Computed values

clean RuAl(110) slab, S atom (in CH3S; bonded to C, and to 2 Ru of the surface) of reacted MeSH (split into CH3S (on Ru) and H (on Ru)), coverage 1.00 per nm² / r2SCAN+rVV10 (remark: other products may be lower) / S–C bond length: 1.83 angstrom / smallest r(S–Ru) to a substrate atom: 2.29 angstrom / d$_{max}$(S–Ru) to the surface: 2.31 angstrom / height z (z = 0 at the top heavy atom of the adsorbate-free surface): 1.9 angstrom
bare amorphous InGaZnO4, S atom (in C2H5S; bonded to C, and to 2 Zn of the surface) of reacted EtSH (split into C2H5S (on Zn) and H (on O)), coverage 0.86 per nm² / r2SCAN+rVV10 (remark: one small patch, and a learned potential made the glass; other products may be lower) / S–C bond length: 1.85 angstrom / smallest r(S–Zn) to a substrate atom: 2.31 angstrom / d$_{max}$(S–Zn) to the surface: 2.39 angstrom / height z (z = 0 at the top heavy atom of the adsorbate-free surface): 0.5 angstrom
p(2×1)-O/Mo(110) (0.5 ML, threefold hollow), S atom (in C2H5S; bonded to C, and to 3 Mo of the surface) of reacted EtSH (split into C2H5S (on Mo) and H (on Mo)), coverage 0.89 per nm² / r2SCAN+rVV10 (remark: other products may be lower) / S–C bond length: 1.85 angstrom / smallest r(S–Mo) to a substrate atom: 2.38 angstrom / d$_{max}$(S–Mo) to the surface: 2.49 angstrom / height z (z = 0 at the top heavy atom of the adsorbate-free surface): 0.7 angstrom
hydroxylated hexagonal La$_{2}$O$_{3}$(0001) (10.0 OH/nm²), S atom (in C2H5S; bonded to C, and to La of the surface; accepting 4 H bonds from O) of reacted EtSH (split into C2H5S (on La) and H (on O)), coverage 0.83 per nm² / r2SCAN+rVV10 (remark: one of several forms of this termination; the surface is metastable, as it has a lower form; other products may be lower) / S–C bond length: 1.83 angstrom / bond length between adsorbate S and surface La: 3.19 angstrom / shortest H···acceptor distance among hydrogen bonds accepted from O: 2.09 angstrom / height z (z = 0 at the top heavy atom of the adsorbate-free surface): 1.5 angstrom
bare (111)-oriented iridium surface, S atom (bonded to C) of intact adsorbed COS, coverage 0.98 per nm² / r2SCAN+rVV10 (remark: at best metastable, as a reacted form is lower) / S–C bond length: 1.67 angstrom / height z (z = 0 at the top heavy atom of the adsorbate-free surface): 2.6 angstrom